DFT results

ordered WSe$_{0.25}$S$_{1.75}$ (Cm), -1% biaxial strain in the (100) plane | GFN1-xTB (tight binding) (remark: doubtful: it relaxed to a cell whose proportions differ from the given one's by over 8%) | calculated VBM–CBM gap 1.74 eV
zirconium germanate (I$\bar{4}$m2), -1.5% biaxial strain in the (110) plane | HSE06@PBE | calculated VBM–CBM gap 4.69 eV
ordered CuIn$_{0.5}$Al$_{0.5}$O$_{2}$ (P$\bar{3}$m1) | GW (G0W0@PBEsol) | calculated VBM–CBM gap 1.87 eV
Sc2InAlO6 (R3) | DFT-PBE | calculated VBM–CBM gap 3.89 eV
BaInAlO$_{4}$ (R3m) | DFT-PBEsol | calculated VBM–CBM gap 1.65 eV
Ba$_{3}$GeO$_{5}$ (I4/mcm) | DFT-PBE | calculated VBM–CBM gap 2.85 eV
ordered CdS$_{0.375}$Se$_{0.625}$ (R3m) | DFT-PBEsol | calculated VBM–CBM gap 0.52 eV
Li$_{2}$CoMnO$_{4}$ (I$\bar{4}$m2) | PW91 | calculated VBM–CBM gap 0.00 eV
ordered WS$_{1.25}$Se$_{0.75}$ (Cm), Cm order with 50% unlike pairs | HSE06@PBE | calculated VBM–CBM gap 1.39 eV
KIn$_{2}$CAs (P4mm), on the lattice of KIn2CP | DFT-r2SCAN | calculated VBM–CBM gap 0.00 eV
ordered Hf$_{0.75}$Ti$_{0.25}$O$_{2}$ (I$\bar{4}$2m), +1.2% uniaxial strain along [110] | DFT-PBE | calculated VBM–CBM gap 3.31 eV
GeSb2SeTe3, sheet, +2% uniaxial strain along a shortest lattice vector | DFT-PBE | calculated VBM–CBM gap 0.48 eV